## bare AlN(11-20), reaction Si (adatom) + Al (top layer) → Si (top layer) + Al (adatom) (an adatom's exchange into the top layer), periodic surface cell, 1.07 nm²
RPBE//r2SCAN+rVV10 results
remark: not checked against measurements; its electronic state is in doubt
forward reaction barrier, E$_{a}$,fwd: 1.58 eV
reverse barrier: 1.94 eV

## polar o-Hf$_{0.5}$Zr$_{0.5}$O$_{2}$ co-doped on the cation sublattice with La (3.12%) and Ta (3.12%), stress-free boundary conditions, one quasirandom Hf$_{15}$Zr$_{15}$LaTaO$_{64}$ simulation cell, whole-cell polarization switching that swaps polar and spacer layers
r2SCAN+rVV10 results
remark: another path to the same state is lower
transition-state cell volume normalized per cation site: 36.03 Å³
calculated electronic band gap (at the transition state): 4.60 eV